FeNi2PdPt (P21/m) by r2SCAN -> net magnetic moment 1.09 μB/atom
NaReO2F2 (Cmcm) by r2SCAN -> net magnetic moment 0.00 μB/atom
Ni3OF5 (Pm) by r2SCAN+U -> net magnetic moment 0.00 μB/atom
BaMnV2O8 (P-3) by r2SCAN+U -> net magnetic moment 0.25 μB/atom